compound & system & theory & remark & desorption energy of the volatile etch product [eV] \\
\hline
fluorinated (-111)-oriented slab of monoclinic ZrO2 with 18.0 × 10¹⁴ fluorine atoms per cm² & reaction Zr(acac)2* + 2 F* → Zr vacancy + ZrF2(acac)2(g) at a top Zr atom (originally bonded to 6 F; already out on the surface, 6.4 Å from its lattice site), after surface restructuring, in a cell of 1.33 nm² & rev-vdW-DF2//r2SCAN+rVV10 & not checked against measurements; the last uptake includes an O atom's return to its site; the surface has many rebuilt forms, and lower ones may exist; the surface is metastable, as it has a lower form & 3.06 \\